Calculated properties

Formula & Symmetry & Case & Theory & Remark & Result \\
\hline
Ba4 Cu3 O7 & P4$_2$/mmc, #131 & - & r²SCAN+U & - & calculated minimum vertical gap between the valence and conduction bands 1.11 eV \\
Al1 Co1 Ge1 O5 (100) surface & Cc, #9 & non-spin-polarized & r2SCAN meta-GGA & may be polar & surface energy σ 1.94 J/m^2 \\
B1 C2 La1 Li2 & I4/mmm, #139 & - & r2SCAN meta-GGA & - & E$_{form}$ -0.22 eV/atom \\
LuPdIn & P-62m & - & r2SCAN meta-GGA & - & magnetic moment 0.00 Bohr magnetons per atom \\